First-principles data

crystal; space group; case; functional; remark; d_min(Ar–Al), q = +4 [Å]; d_min(Ar–Al), q = +2 [Å]; d_min(Ar–N), q = +1 [Å]; d_min(Ar–Al), q = 0 [Å]; d_min(Ar–Al), q = -2 [Å]
monoclinic ordered Ga0.125Al0.875N; #8; Ar interstitial, ordered alloy; DFT-HSE06; this charge state isn't settled; 2.40; 2.26; 2.06; 2.07; 2.09